Computed values

[GGA-PBEsol] Na₂HfMoO₆ in No. 146, +1.5% strain along [11̄00], no Poisson relaxation: energy relative to the unstrained cell = 1.667 meV/atom, uniaxial stress, positive in tension = 3.312 GPa
[PBE+D3(BJ)] ZrSeTe in No. 160, cell parameters taken from MoSeTe: density of states within about 0.2 eV of the Fermi level = 0.841 states/eV per atom, mean Fermi velocity = 3.256 10⁵ m/s
[rev-vdW-DF2] HfMoSeTe₃ in No. 156, biaxially strained by -1% in the (0001) plane: lattice constant a = 3.608 Å, lattice constant c = 13.84 Å, density = 7.834 g/cm³, mean distance to the nearest neighbour = 2.736 Å, shortest distance from Hf to its first shell of neighbours = 2.644 Å, longest distance from Hf to its first shell of neighbours = 2.895 Å
[GGA-PBE] rhombohedral BaTiO₃: energy relative to the P4mm structure = -2.50 meV/atom
[GGA-PBEsol] FeNi₂ in No. 139, cell parameters taken from PtNi₂: computed band gap = 0.0 eV
[GGA-PBE] LaPd₃Se₄ in No. 223: bulk modulus = 85 GPa
[r²SCAN+D3(BJ)] Ge3N4 in P31c, at 16 GPa: volume = 11 Å³/atom
[GGA-PBEsol] CaGa2 in P6/mmm, started as P6/mmm: computed band gap = 0.0 eV